DFT results

Compound; Space group; Case; Theory; Remark; Result
SrGeP₂; I4̄2d; -; SevenNet-0+D3(BJ) (machine-learned potential); doubtful: it relaxed to a cell whose proportions differ from the given one's by over 8%; volume 22.7 Å^3/atom
Ni₂CuAl₄; I4/mmm; -; SevenNet-l3i5 (machine-learned potential); -; "G_Hill 48.36 GPa; E_Hill 130.4 GPa; C11 175.8 GPa; C12 127.7 GPa; C13 123.9 GPa; C33 188.5 GPa"
AuAgIn₂; Pm; -; HSEsol; -; computed energy gap 0.00 eV
H₃OBr; R3m; -; LDA; "doubtful: it relaxed to a cell whose proportions differ from the given one's by over 8%; without LO-TO splitting"; maximum zone-center phonon frequency (no LO-TO splitting) 2870 cm^-1
CrCo₃; Pm3̄m; -; GGA-PBEsol; doubtful: a reported test of magnetic order or of stability may not show what is said of it; maximum local spin moment 1.088 μB
Hf₂Ta₂Al₃; P6/mmm; -; r²SCAN; -; "mass density 10.77 g/cm3; mean nearest-neighbor separation 2.689 Å; unit-cell edge length a 5.221 Å; lattice constant c 5.227 Å; average distance from the Ta site to its 15 nearest neighbors 3.113 Å"
ScInS₂; R3m; ε_biax = -1.2% in the (0001) plane; HSE; -; "unit-cell edge length a 3.688 Å; lattice constant c 22.74 Å; mass density 4.163 g/cm3; mean nearest-neighbor separation 2.713 Å; shortest S–neighbor distance in the first coordination shell 2.575 Å; maximum first-shell bond length around sulfur 2.582 Å"
Be₂CdZn₂S₅; R3m; under 16 GPa pressure; r²SCAN; -; "unit-cell edge length a 3.503 Å; lattice constant c 44.85 Å; mass density 4.405 g/cm3; mean nearest-neighbor separation 2.115 Å; shortest Be–neighbor distance in the first coordination shell 1.989 Å; maximum first-shell bond length around beryllium 2.103 Å"
HfTiNbN₃; I4mm; under 3 GPa pressure; SevenNet-0 (machine-learned potential); -; volume 10.9 Å^3/atom
SrAsH; P2₁/m; -; HSE; -; "unit-cell edge length a 4.375 Å; b 4.787 Å; lattice constant c 6.474 Å; mass density 4.042 g/cm3; mean nearest-neighbor separation 1.942 Å; lattice angle β of the conventional cell 97.58 degrees"
CaSr₃S₄; P4/mmm; -; GGA-PBEsol; -; "min. optical phonon freq. at Γ (imag. as negative) 62.80 cm^-1; mean clamped-ion dielectric constant 4.950; linear CTE α_avg (300 K) 13.77 10⁻⁶/K; α⊥c(300 K) 14.43 10⁻⁶/K; linear thermal expansivity along c at room temperature 12.45 10⁻⁶/K; Grüneisen coefficient at a temperature of 300 K 1.490"
PtTiTe₃S; P3m1; -; r²SCAN+SOC; -; "density of states N(E) averaged over approximately EF ± 0.2 eV 0.559 states/eV per atom; maximum local spin moment 0.278 μB; magnitude of the largest atomic orbital magnetic moment 0.006 μB"